Computed values

r2SCAN+rVV10 gives the reaction Si-N + HF → Si-F + H-N of one molecule with one Si-N bond in amorphous Si<sub>46</sub>N<sub>32</sub>C<sub>26</sub>H<sub>28</sub> (SiCN:H, [H] = 21 at.%) (at one 1.73 Å bond picked as typical, with the attacked Si bonded to 2 N and 2 C, and the leaving N to 3 Si at angles of 121° and 122° to the bond, in the product) (remark: the glass is a bond-switching model; the attacked bond doesn't fully break) a Si···N separation of the attacked centre and the leaving atom of 1.85 Å, an internuclear distance r between the attacked silicon and the fluorine of the attacking molecule of 1.76 Å, a distance d(F–H) between the molecule's F and the H being transferred of 2.25 Å and a leaving N–transferred H separation of 1.03 Å. r2SCAN+rVV10 gives the reaction Si-N + H2O → Si-OH + H-N of one molecule with one Si-N bond in amorphous SiOCN (hydrogen content 11 at.%, cell composition Si<sub>40</sub>O<sub>40</sub>N<sub>18</sub>C<sub>10</sub>H<sub>14</sub>) (at one 1.75 Å bond picked for a low product, with the attacked Si bonded to 2 O and 2 N, and the leaving N to 3 Si at angles of 125° and 126° to the bond, with the molecule beside it, before it reacts) (remark: the glass is a bond-switching model) a Si···N separation of the attacked centre and the leaving atom of 1.76 Å, an internuclear distance r between the attacked silicon and the oxygen of the attacking molecule of 3.51 Å, a distance d(O–H) between the molecule's O and the H being transferred of 0.97 Å and a leaving N–transferred H separation of 4.62 Å. r2SCAN+rVV10 predicts that the reaction Si-N + CH3OH → Si-OCH3 + H-N of one molecule with one Si-N bond in hydrogenated amorphous silicon nitride (SiN:H) with 20% H (modelled as Si44N62H26) (at one 1.76 Å bond picked as typical, with the attacked Si bonded to 4 N, and the leaving N to 3 Si at angles of 120° and 122° to the bond, in the product) (remark: the glass is a bond-switching model; the attacked bond doesn't fully break) has a Si···N separation of the attacked centre and the leaving atom of 1.92 Å, an internuclear distance r between the attacked silicon and the oxygen of the attacking molecule of 1.76 Å, a distance d(O–H) between the molecule's O and the H being transferred of 3.31 Å and a leaving N–transferred H separation of 1.02 Å. r2SCAN+rVV10 gives the reaction Si-N + NH3 → Si-NH2 + H-N of one molecule with one Si-N bond in Si<sub>2</sub>N<sub>2</sub>O with an amorphous structure (at one 1.87 Å bond picked for a low product, with the attacked Si bonded to 1 O and 3 N, and the leaving N to 3 Si at angles of 89° and 153° to the bond, with the molecule beside it, before it reacts) (remark: a learned potential made the glass) a Si···N separation of the attacked centre and the leaving atom of 1.94 Å, an internuclear distance r between the attacked silicon and the nitrogen of the attacking molecule of 1.94 Å, a distance d(N–H) between the molecule's N and the H being transferred of 1.02 Å and a leaving N–transferred H separation of 2.89 Å.